Computed values

- InGaZnO4 in a low-density amorphous state at 4.75 g/cm³, In atom (neighbours O at 2.12, 2.15, 2.17, 2.25 and 2.43 Å; H at 1.91 Å; nearest metal Zn at 3.01 Å; 1.91 Å from the defect) at an O vacancy holding two H (charge 0; as two H on metals; the missing O was bonded to 2 In and 1 Ga; nearest metals Ga at 1.7 Å, In at 2.0 Å, In at 2.4 Å, Ga at 3.3 Å and Zn at 3.8 Å): r2SCAN ΔSCF (remark: not checked against measurements; a learned potential made the glass) indium 3d core-level binding energy minus its mean value in the film without defects -0.12 eV